DFT results

r²SCAN gives the (010) surface of orthorhombic Na$_{2}$MnSe$_{2}$ in #72 an ionization potential (IP) of 4.58 eV. r2SCAN+rVV10 predicts that the (010) surface of orthorhombic ordered Mg$_{0.25}$Cd$_{0.75}$Se in #31 has an ionization potential (IP) of 6.20 eV.